First-principles data

formula & space group & method & result \\
\hline
orthorhombic As1 P2 Sc3 & Pnma, orthorhombic & DFT (r2SCAN) & ratio of absorption cross-section to particle volume for a small sphere suspended in water at wavelengths of 400 to 700 nm 13 μm²/μm³; ratio of absorption cross-section to particle volume for a small sphere suspended in water at wavelengths of 700 to 1350 nm 3.8 μm²/μm³ \\
orthorhombic Mg3 Sc2 Zr2 & Cmmm, orthorhombic & DFT (r2SCAN) & magnitude of the Zr quadrupole coupling constant 16.4 MHz; highest NQR transition frequency for Zr 4.77 MHz \\